Simulation summary

crystal  case  theory  remark  Zn dopant segregation energy from the center of the film (negative favors segregation) [eV per Zn]
(100) slab in vacuum with 7 cation layers cleaved from bulk rock-salt MgO (space group Fm-3m)  bare 3×3 supercell of 79 Å² with 1 Zn substituting for Mg, dopants in cation layer 2 from the surface  LDA on r²SCAN+rVV10 geometries  the same calculation in r2SCAN+rVV10 missed its lab check  -0.050
substrate-free TiO2 film (tetragonal rutile, P42/mnm) with (110) orientation and 6 layers of cations  2×1 cell with bare faces: 1 Zn substituted for Ti, 1 V_O, 38 Å² cell, dopant layer = 2nd cation layer from the surface  r²SCAN+rVV10  this method missed its lab check  0.277